Simulation summary

amorphous SiO2 with 4.1 OH per nm², reaction [C4H7O2]* + Mo(CO)6 → [C4H7O2]Mo(CO)5* + CO at a full inhibitor layer of butanoic acid (bound by nPrCOOH + OH* → C4H7O2* + H2O; 3.4 per nm²), 1.45 nm² cell / rev-vdW-DF2//r2SCAN+rVV10 (remark: not checked against measurements; one patch of a glass that a learned potential made; the separated products may be too high; the slab has a lower form) / energy of the separated products relative to the separated reactants: 0.46 eV
gaseous Mn(CO)5⁺, singlet, cation of: pentacarbonylmanganese / r2SCAN-D4//ωB97X-D3(BJ) / singlet–triplet electronic energy gap (ET − ES): 0.67 eV